Simulation summary

According to RPBE//r2SCAN+rVV10, the reaction O-Mg(C5H5)* + N2H4 → O-Mg(NHNH2)* + CpH (co-reactant's ligand exchange; following O-H* + MgCp2 → O-Mg(C5H5)* + CpH; the grafted Mg is bonded to one O and one OH of the surface) on α-cristobalite SiO₂(101) surface with 4.9 single silanol groups/nm² (1.63 nm² surface cell) (remark: not checked against measurements; other bonds change too) has a reaction energy (from the separated reactants to the separated products) of 0.30 eV, a reaction energy (from the separated reactants to the adsorbed products, before desorption) of 0.00 eV and a desorption energy of the gaseous product of 0.31 eV.
At the r2SCAN level, an O atom (bonded to 1 In and 2 Ga; 2.52 Å from the defect) at an O vacancy with one H 2.3 Å away (charge -1; as H on metal; the missing O was bonded to 1 In and 3 Ga; the metals nearest to the vacant site are Ga at 1.6 Å, Ga at 1.7 Å, Ga at 2.3 Å, In at 2.7 Å and Ga at 3.3 Å) in amorphous oxide of In and Ga in the atomic ratio 1:2 (remark: such values missed their lab check; a learned potential made the glass; metals trap two of the electrons, and in HSE06 such forms are almost never as stable as charge +1; the sign means little, as η is near 1) shows a quadrupole coupling C_Q of ¹⁷O of -4.13 MHz and a field-gradient asymmetry η of 0.99.
At the r2SCAN on r2SCAN+rVV10 geometries level, a surface Zn atom (bonded to O and 2 F, and to N of the adsorbate; 0.1 Å below the adsorbate-free surface's top heavy atom) beside intact adsorbed SiMe3(NMe2) on fluorinated wurtzite ZnO(10-10), with 11.9 F per nm² (coverage 0.75 per nm²) (remark: the surface is metastable, as it has a lower form; a bond of the surface opens) shows a Bader charge of Zn (ground state) of 1.35 e and a Bader charge of Zn (with the core hole, counting its charge) of 1.93 e.
According to r2SCAN, a Cl atom occupying a S lattice site complexed with a Mo atom occupying a W lattice site in 2H-WS₂ [P6₃/mmc, no. 194] (2H polytype, experimental lattice constants, charge state +1) has a Bader charge of S (mean over 2 atoms 4.6 Å from the defect's centre) of -0.65 e.
At the HISS level, Hf_Si near the HfO₂/Si(001) interface (1.3 Å into the Si from interface 2, the lower (001) face of Si against HfO2, at a site bonded to 4 Si) (remark: one site in one model; one charge is only metastable; includes a wider rearrangement of the stack) shows a transition level above valence band of Si (0/-1) of 1.43 eV.
According to HISS, V_O in amorphous In-Hf-O (In:Hf = 5:1 at. ratio) (average over sites) (remark: a learned potential made the glass; not checked against measurements) has a lowest single-hop barrier (charge +2, the vacancy moves) of 0.53 eV.
At the r2SCAN ΔSCF on r2SCAN+rVV10 geometries level, a surface Cu atom (bonded to 9 Cu, and to Cu of the adsorbate; level with the adsorbate-free surface's top heavy atom; one of 3 alike) beside the adsorbed product of the step Cu(acac)2 → Cu(acac)* + acac* on bare Cu(111) (coverage 1.14 per nm²) (remark: its lab check passed, but had no case like this; the product may have lower forms) shows a core-level Cu 2p3/2 binding energy (from the Fermi level, calibrated to one measured line) of 932.63 eV, a core-level Cu 2p3/2 binding-energy shift (relative to the substrate's own line) of -0.17 eV, an initial-state part of the Cu 2p3/2 shift (relative to the substrate's own line) of -0.24 eV and a final-state (screening) part of the Cu 2p3/2 shift (relative to the substrate's own line) of 0.07 eV.
At the LAK on r2SCAN geometries level, a Ga atom (bonded to 4 O; 3.98 Å from the defect) at an O vacancy holding one H (charge -1; as H on metal; the missing O was bonded to 2 Ga and 2 Zn; nearest metals Zn at 1.8 Å, Zn at 2.2 Å, Ga at 2.7 Å, Ga at 3.1 Å and Ga at 3.4 Å) in a-In–Ga–Zn–O with cation ratio In:Ga:Zn = 1:3:6 (remark: such values missed their lab check; a learned potential made the glass; it may ionize in a larger cell; metals trap two of the electrons, and in HSE06 such forms are almost never as stable as charge +1) shows a quadrupole coupling C_Q of ⁷¹Ga of 17.0 MHz.
According to r2SCAN, the recoil ejection of SiH from the surface of (0001) surface of 4H-SiC with every top-layer Si capped by a single H (kick 25° from the outward normal at a random open azimuth to the group SiH as a whole, which has 3 Si-C bonds to the surface and whose Si lies 1.49 Å below the highest atom, 0.98 nm² cell at 0 K) (remark: not checked against measurements) has a frozen-atom removal energy (to take neutral SiH far away with every atom frozen) of 10.27 eV.
According to r2SCAN ΔSCF on r2SCAN+rVV10 geometries, a Si atom (in C5H16NSi2; bonded to N and 2 C, and to N of the surface) of reacted SiMe3(NHSiMe3) (split into C5H16NSi2 (on N and Si) and CH3 (on Si)) on clean β-Si₃N₄(0001) surface (adsorbed at an areal density of 0.67/nm²) (remark: not checked against measurements; the surface is metastable, as it has a lower form; other products may be lower) has a core-level Si 2p3/2 binding-energy shift (relative to Si bonded to N and 3 C in gaseous SiMe3(NHSiMe3)) of 1.17 eV, an initial-state part of the Si 2p3/2 shift (relative to Si bonded to N and 3 C in gaseous SiMe3(NHSiMe3)) of 2.34 eV and a final-state (screening) part of the Si 2p3/2 shift (relative to Si bonded to N and 3 C in gaseous SiMe3(NHSiMe3)) of -1.17 eV.
According to r2SCAN, vacancy-assisted Re migration in RuSi [Pm3̄m, no. 221] (substitutional on the Ru site, paired with V_Ru) (remark: this method missed its lab check) has an activation energy of diffusion at a fixed vacancy concentration of 4.70 eV.
According to HISS, N_O-F complex near the a-Al₂O₃/a-InGaZnO₄ interface (in the amorphous InGaZnO₄, 0.2 Å away from interface 1) (remark: one site in one model; a metastable level in HSE06; the glass itself may hold the carrier; includes a wider rearrangement of the stack; its depth differs with its charge; the same calculation in HSE06 missed its lab check) has a transition level above valence band of amorphous InGaZnO4 (+3/+2) of 3.20 eV.
At the r2SCAN+rVV10 level, the band of the Al-O stretch of OH bonded to two Al (3 modes per cell) at the reacting site after the step O-H* + HfCl4 → O-HfCl3* + HCl on hydroxylated α-Al₂O₃(0001) slab bearing 15.3 bridging OH per square nanometer of surface (1.4 nm² supercell) (remark: such values missed their lab check in r2SCAN+rVV10; the product may have lower forms; less sure, as it couples to atoms that were held) shows a harmonic wavenumber of the band's lowest mode of 690 cm-1, a harmonic wavenumber of the band's highest mode of 710 cm-1, a harmonic wavenumber (as seen by a field normal to the surface) of 704 cm-1 and a harmonic wavenumber (as seen by a field parallel to the surface) of 699 cm-1.
At the LAK on r2SCAN geometries level, an O atom (bonded to 2 In and 1 Ga; 2.76 Å from the defect) at interstitial H (charge -1; as H on metal; nearest metals In at 2.0 Å, In at 2.0 Å, Ga at 2.6 Å, Zn at 3.2 Å and In at 3.3 Å) in a-In–Ga–Zn–O with cation ratio In:Ga:Zn = 2:3:1 (remark: such values missed their lab check; a learned potential made the glass; usually not the lowest form at this charge) shows a quadrupole coupling C_Q of ¹⁷O of 2.56 MHz.
At the r2SCAN on HSE06 geometries level, a Zn atom occupying an Al lattice site complexed with a Zr atom occupying an Al lattice site in wurtzite AlN (charge +1, spin 1/2, about Cs symmetry, nucleus: N with 3 Al at 1.85 to 1.88 Å and 1 Zn at 1.96 Å, 3.3 Å from the atom with the most spin, mean of 2 alike) (remark: in a test radical the isotropic part was over 25% off the all-electron value) shows an isotropic ¹⁴N hyperfine coupling a of 3.54 MHz and an axial ¹⁴N hyperfine coupling b (A∥ = a + 2b) of 3.33 MHz.
According to optB88-vdW//rev-vdW-DF2, H₂* on hfac-precovered Rh(111) (1.9 hfac/nm²) (1.57 nm² cell, hfac: hexafluoroacetylacetonate) (remark: the same calculation in rev-vdW-DF2 missed its lab check on clean surfaces; it may split as it lands; the clean surface's cell may differ in width) has a change in adsorption energy from the clean surface (positive if weaker) of 0.02 eV.